r2SCAN+rVV10 gives KHf₂Au₃Ga₃ in P6̄m2 a mean atomic volume of 21 Å3/atom.
r2SCAN+rVV10 gives PbBi₃₀TcSe₄₀S₈ in P1 a mean atomic volume of 30 Å3/atom.
r²SCAN predicts that Ni₈OSe₁₅ in P1 has a mean atomic volume of 18 Å3/atom.
r2SCAN+rVV10 predicts that Li₃InSiSe₅ in Pna2₁ has a mean atomic volume of 24 Å3/atom.